{"formula": "Zr3Pt2NiGe3", "sg": "P3m1", "case": "-1% biaxial strain in the (11-20) plane", "xc": "LDA", "calculated smallest direct gap [eV]": 1.297}
{"formula": "CuAgB2S4", "sg": "I-4", "xc": "HSE12", "calculated smallest direct gap [eV]": 3.399}
{"formula": "Zr3Si5C8", "sg": "P3m1", "xc": "HSEsol", "calculated smallest direct gap [eV]": 1.400}
{"formula": "C5FeS5", "sg": "C2/c", "case": "at 4 GPa", "xc": "HSE", "calculated smallest direct gap [eV]": 2.373, "hole mass (harmonic mean over directions) [m_e]": 1.278}
{"formula": "AgCd2AlTe4", "sg": "I-42m", "xc": "HSE", "calculated smallest direct gap [eV]": 1.760, "hole mass (harmonic mean over directions) [m_e]": 0.350}
{"formula": "C7H7N5O2S", "sg": "P-1", "case": "at 3 GPa", "xc": "PBEsol+D3(BJ)", "calculated smallest direct gap [eV]": 3.473}
{"formula": "zinc aluminate spinel", "xc": "WC", "calculated smallest direct gap [eV]": 3.967}
{"formula": "carbon dioxide", "sg": "Cmce", "case": "at 2 GPa", "xc": "HSE", "calculated smallest direct gap [eV]": 9.402, "hole mass (harmonic mean over directions) [m_e]": 2.208}
{"formula": "Cu2ZnGeS2Te2", "sg": "C2", "case": "-1.2% biaxial strain in the (001) plane", "xc": "LDA", "remark": "doubtful: the gap is so narrow that the bands may be crossed or inverted", "calculated smallest direct gap [eV]": 0.085}
{"formula": "Cd5Hg3Se6Te2", "sg": "R3m", "case": "+1.5% uniaxial strain along [1-100]", "xc": "HISS", "calculated smallest direct gap [eV]": 0.499, "energy relative to the unstrained cell [meV/atom]": 1.095, "uniaxial stress, positive in tension [GPa]": 0.774}
{"formula": "SrMgTi2N4", "sg": "P4mm", "xc": "HSE12s", "calculated smallest direct gap [eV]": 2.161}
{"formula": "rock-salt GaN", "sg": "Fm-3m", "xc": "HSE", "calculated smallest direct gap [eV]": 4.224, "experiment": "GaN (P63mc): band gap 3.36 eV (bulk)"}
{"formula": "PbSn4O9", "sg": "C2", "xc": "optB88-vdW", "calculated smallest direct gap [eV]": 2.587}
{"formula": "SbAs3Se6", "sg": "P21/m", "xc": "N12-SX", "calculated smallest direct gap [eV]": 1.145}
{"formula": "Rb2Ag2ZrSe4", "sg": "C222", "case": "at 1 GPa", "xc": "HSEsol", "calculated smallest direct gap [eV]": 2.875, "median energy of the optical transitions [eV]": 6.051}
{"formula": "Cs2TlAlCl6", "sg": "Fm-3m", "case": "+0.75% biaxial strain in the (111) plane", "xc": "GLLB-SC", "calculated smallest direct gap [eV]": 6.718}
{"formula": "AlInSi2O6", "sg": "P312", "xc": "HSE06+D3", "calculated smallest direct gap [eV]": 2.050}
{"formula": "MgSnPSb", "sg": "I212121", "case": "on the lattice of MgSnPAs", "xc": "HSE", "calculated smallest direct gap [eV]": 1.180, "hole mass (harmonic mean over directions) [m_e]": 0.237}
{"formula": "C4H4N2O3", "sg": "P-1", "xc": "rVV10", "calculated smallest direct gap [eV]": 2.485}
{"formula": "CaGa2Se2Te2", "sg": "Cccm", "case": "+2.4% biaxial strain in the (001) plane", "xc": "B3LYP", "calculated smallest direct gap [eV]": 2.218}
{"formula": "Ca4MgTe4S", "sg": "Immm", "xc": "GGA-PBEsol", "calculated smallest direct gap [eV]": 1.557}
{"formula": "Ca3HfTiO7", "sg": "I4mm", "xc": "evGW0@r2SCAN", "calculated smallest direct gap [eV]": 4.483}
{"formula": "In2AlGaSe4", "sg": "P1", "case": "-1.6% biaxial strain in the (010) plane", "xc": "HSE", "calculated smallest direct gap [eV]": 1.254}
{"formula": "lanthanum yttrium oxide", "sg": "R-3", "case": "at 9 GPa", "xc": "HSE", "calculated smallest direct gap [eV]": 5.970}
{"formula": "AgNaIn2Te4", "sg": "I-4", "xc": "HSE", "calculated smallest direct gap [eV]": 1.434}
{"formula": "MgPb2ZnSe4", "sg": "I-4", "xc": "HSE", "calculated smallest direct gap [eV]": 2.304, "hole mass (harmonic mean over directions) [m_e]": 0.649}
{"formula": "cinnabar mercuric telluride", "case": "-3.6% uniaxial strain along [0001]", "xc": "HSE03", "calculated smallest direct gap [eV]": 1.153, "median energy of the optical transitions [eV]": 3.215, "experiment": "unstrained HgTe (F-43m): band gap 0.0 eV (300 K)"}
{"formula": "C4H9NO4Se", "sg": "Pc", "case": "+0.8% biaxial strain in the (001) plane", "xc": "LDA", "calculated smallest direct gap [eV]": 3.878}
{"formula": "InGaO3 II", "case": "+3.38% shear strain between [11-20] and [0001]", "xc": "GW (G0W0 from r2SCAN)", "calculated smallest direct gap [eV]": 3.549, "experiment": "unstrained InGaO3 (β-Ga2O3 type, C2/m): band gap 3.3 eV (approximate)"}
{"formula": "Ga3Se2S", "sg": "P3m1", "xc": "PBEsol+D3(BJ)", "calculated smallest direct gap [eV]": 0.881}
{"formula": "KBaP", "sg": "F-43m", "xc": "HSE", "calculated smallest direct gap [eV]": 2.033, "hole mass (harmonic mean over directions) [m_e]": 1.244}
{"formula": "B3N2As", "sg": "R32", "case": "-0.75% biaxial strain in the (0001) plane", "xc": "HSE", "calculated smallest direct gap [eV]": 2.448}